Computed values

r2SCAN+rVV10 run on monoclinic Pt₂GeBi₃ (space group Pm, No. 6) finished: ε′(633 nm) = 0.19, imaginary part of the relative permittivity at 633 nm = 30
HSE06 run on cubic Tl₂BiNpO₆ (space group Fm3̄m, No. 225) finished: computed band gap E_g = 1.93 eV
HSE06 run on KSr3RhO6 (space group R-3c) finished: computed minimum direct energy gap = 1.53 eV
HSE06 run on trigonal Rb₃NaZn₂F₉ (space group P3̄m1, No. 164) finished: maximum absolute local magnetic moment on Zn (atomic-sphere integration) = 0.14 μ_B, maximum absolute local magnetic moment on F (atomic-sphere integration) = 0.11 μ_B
r2SCAN+rVV10 run on triclinic Sb₂S₆O₂₁ (space group P1̄, No. 2) finished: elastic stiffness constant C24 = 6.5 GPa, elastic stiffness constant C25 = -1.6 GPa, elastic stiffness constant C26 = -2.8 GPa, elastic stiffness constant C34 = 3.6 GPa, elastic stiffness constant C35 = -1.7 GPa, elastic stiffness constant C36 = -2.5 GPa
r2SCAN shifted to the HSE06 gap run on trigonal Li₂HfF₆ (lithium hexafluorohafnate) (space group P3̄1m, No. 162) finished: refractive index in the long-wavelength limit = 1.49, high-frequency dielectric constant ε_∞ = 2.22, refractive index at 589 nm = 1.50, birefringence in the long-wavelength limit = 0.005, optical anisotropy Δn (589 nm) = 0.005, reciprocal dispersive power = 99
r2SCAN+rVV10 run on tetragonal SrSe₃ (space group P4̄2₁m, No. 113) finished: heat of formation = -1.16 eV per atom
r2SCAN run on orthorhombic AgGa₃ (space group Pmm2, No. 25) finished: ε_2^inter(0.5 eV) = 92, ε_2^inter(0.75 eV) = 83, ε_2^inter(1 eV) = 67, ε_2^inter(1.25 eV) = 41, ε_2^inter(1.5 eV) = 36, ε_2^inter(2 eV) = 37
r2SCAN run on monoclinic Ra₂Eu(BO₃)₂ (space group C2/m, No. 12) finished: occupation n_5d per Eu atom = 0.9, band center ε_5d − E_F of occupied Eu states = -6.76 eV, occupation n_4f per Eu atom = 6.9, band center ε_4f − E_F of occupied Eu states = -0.14 eV, occupation n_2p per B atom = 1.0, band center ε_2p − E_F of occupied B states = -7.92 eV
r2SCAN run on CoSn4 (space group P4/mmm) finished: incompressibility = 69 GPa
r2SCAN run on tetragonal PdPt₁₂Sn₃ (space group P4/mmm, No. 123) finished: product of resistivity and electron mean free path along the least favourable axis = 32.9 ×10⁻¹⁶ Ω m²
r2SCAN run on tetragonal Zr₄FeCo₃ (space group I4/mmm, No. 139) finished: L* value = 76, CIELAB a* = 0.00, CIELAB b* (+ yellow, − blue) = 0.00, C* value in CIELAB color space = 1